DFT results

formula, space group, case, measured, functional, remark, result
AlBN2, R3m, at 3 GPa, -, r²SCAN, -, lattice constant a 2.836 angstrom; unit-cell parameter c 27.81 angstrom; mass per unit volume 3.384 g/cm^3; ⟨d_NN⟩ 1.648 angstrom; shortest N–neighbor distance in the first coordination shell 1.516 angstrom; largest N–ligand distance in the first coordination shell 1.868 angstrom
NaBaBi, P4/nmm, -, -, B3PW91, -, computed electronic band gap 1.25 eV
KNaZnTe₂, I-4m2, -, -, DFT-LDA, without LO-TO splitting, ω_max(Γ) 247 cm⁻¹
NaLaTe2, P-3m1, -, -, PET-OMat-S (machine-learned potential), -, bulk modulus B 25 GPa
Zn₄SeTe₃, R3m, -, -, rSCAN, doubtful: it includes the strain energy of another functional's geometry, ΔH_f -0.61 eV/atom
ZrNbGa₄, F-43m, -, -, PET-MAD-S 1.6 (machine-learned potential), -, bulk modulus B 129 GPa
silicon diselenide, Pa-3, -, SiSe2 (phase not stated): band gap = 2.4 eV, SCAN, -, computed electronic band gap 0.00 eV
CuGa₃As₂Se₂, P-4m2, -, -, HSE, -, volume 22.6 Å³ per atom
CaPb₃F₈, Pm-3m, -, -, rMS-RPBEl, -, hole effective mass m_h* harmonically averaged over directions 2.572 mₑ; CaF₂–PbF₂ mixing energy (Fm-3m endmembers as reference) 9.742 meV per atom
MgZn₄Se₂Te₃, R3m, -, -, r²SCAN, -, ΔH_f -0.77 eV/atom
Sr₂CuCoSi₂, P-4m2, -, -, GGA-PBEsol, -, ΔH_f -0.37 eV/atom
magnesium thioaluminate, P-42m, -, -, MACE-MPA-0 (machine-learned potential), -, ΔH_f -1.18 eV/atom
SrTiPd₂Al, I-4m2, -, -, GGA-PBEsol, -, "elastic constant C33 123.4 GPa; elastic constant C44 25.44 GPa; free-carrier plasma energy averaged over all directions 2.864 eV; bare in-plane plasma frequency ω_p,ab 3.196 eV; intraband plasma frequency ω_p (E ∥ c) 2.042 eV; bulk resistivity × MFP, directional mean 14.19 10⁻¹⁶ Ω m²"
ScIn₅N₆, P-4m2, -, -, r2SCAN50, -, computed electronic band gap 3.58 eV
Cs2TaOCl5, I4mm, -, -, TM, -, effective mass of electrons 1.56 mₑ
Ag₃Al, I4/mmm, -, -, r²SCAN, -, ρλ figure of merit for basal-plane transport 8.309 10⁻¹⁶ Ω m²; ρλ along the c-axis 8.847 10⁻¹⁶ Ω m²